When an O atom (in C3H8AlO2; bonded to H and Al) of the adsorbed product of the step O-AlMe(OiPr)* + H2O → O-Al(OH)(OiPr)* + CH4 (earlier: AlMe2(OiPr) monomer binds at O-H and loses Me as CH4) on (101)-oriented α-cristobalite SiO2 with a single-silanol surface concentration of 4.9 × 10¹⁴ cm⁻² (coverage 0.61 per nm²) is calculated with r2SCAN on r2SCAN+rVV10 geometries (remark: the product may have lower forms), the Bader effective charge of oxygen in the ground state is -1.47 e, the Q_Bader of O (final state, incl. core-hole charge) is -0.96 e and the number of electrons gained by the adsorbate on core-hole formation from Bader analysis, which overestimates the charge transfer is 0.10.
When the gas-phase dissociative electron attachment e⁻ + IrClBr3 → IrBr3⁻ + Cl is calculated with r2SCAN-D4//ωB97X-D3(BJ) (remark: not checked against measurements; a ground state's spin is unsure), the thermodynamic threshold (T = 0 K) is -0.61 eV.
We ran transition-state theory on ωB97M(2)//PBE0-D3(BJ) on the gas-phase reaction Ga(OEt)3 + H2O → Ga(OH)(OEt)2 + EtOH (remark: not checked against measurements; the saddle lies below the separated products; the reactants first form a complex; the barrier from the reactants' complex may be much higher) and found that its log10 of the rate per molecule in s⁻¹ at a co-reactant partial pressure of 100 Pa and 200 °C is 5.7, its log10 of the rate per molecule in s⁻¹ at a co-reactant partial pressure of 100 Pa and 300 °C is 5.1 and its log10 of the rate per molecule in s⁻¹ at a co-reactant partial pressure of 100 Pa and 400 °C is 4.7.
We ran r2SCAN+rVV10//rev-vdW-DF2 on an adlayer of Al(CH3) on Ru(10-11) (0.93 nm² cell) (remark: not checked against measurements) and found that its adsorbate formation energy averaged over the layer, 1.1 nm⁻², with chemical potentials set by Al(s), CH4(g) and H2(g) is -1.59 eV, its adsorbate formation energy averaged over the layer, 2.2 nm⁻², with chemical potentials set by Al(s), CH4(g) and H2(g) is -1.64 eV, its adsorbate formation energy averaged over the layer, 5.4 nm⁻², with chemical potentials set by Al(s), CH4(g) and H2(g) is -1.62 eV, its adsorbate formation energy averaged over the layer, 6.5 nm⁻², with chemical potentials set by Al(s), CH4(g) and H2(g) is -1.60 eV, its adsorbate formation energy averaged over the layer, 7.6 nm⁻², with chemical potentials set by Al(s), CH4(g) and H2(g) is -1.54 eV and its adsorbate formation energy averaged over the layer, 8.6 nm⁻², with chemical potentials set by Al(s), CH4(g) and H2(g) is -1.47 eV.
When N incorporated on the As sublattice (N_As) in zinc-blende BAs (neutral) is calculated with r2SCAN + T-matrix and Boltzmann transport (remark: this method missed its lab check), the critical defect density n_c for a 10% loss of lattice thermal conductivity (LTC) at room temperature is 7.6e+17 per cm³ and the critical defect density n_c for a 50% loss of lattice thermal conductivity (LTC) at room temperature is 8.6e+18 per cm³.
When wurtzite-structure GaN with 16.7% of its cation sites occupied by Lu ((0001) film at -2% biaxial strain, one quasi-random Ga40Lu8N48 cell, lowest unconstrained path found for polarization reversal in 48 formula units) is calculated with r²SCAN (remark: not checked against measurements), the energy barrier for polarization reversal is 99.9 meV per formula unit.
We ran DFT-LDA on polar orthorhombic Hf0.5Zr0.5O2 (space group 29) with cation-site La at 6.25% and compensating O vacancies on 1.56% of the O sublattice ((111) film at +1% biaxial strain, one quasi-random Hf15Zr15La2O63 cell, uniform polarization reversal with oxygen crossing the cation planes, through Pbcm) (remark: the same calculation in r2SCAN+rVV10 missed its lab check; real films switch at far lower fields) and found that its ideal coercive field from the steepest point of the switching energy profile, forward is 18.8 MV/cm and its intrinsic coercive field from the maximum slope of the switching path, backward is 17.3 MV/cm.
We ran HSE on a C–vacancy defect pair (C_O–v_O) in ordered Hf0.5Zr0.5O2 in #7 (polar orthorhombic phase, Hf and Zr in alternate (001) planes, charge -1, spin 1/2, on the O site with 1 Hf and 2 Zr at a mean 2.11 Å and the O site with 2 Hf and 2 Zr at a mean 2.19 Å, about C1 symmetry, nucleus: O with 2 Zr at 2.06 to 2.13 Å and 1 Hf at 2.14 Å, 2.13 Å from the atom with the most spin) (remark: this charge is never the stable one) and found that its p-projected spin magnetization within the atom's PAW sphere is 0.011 electrons.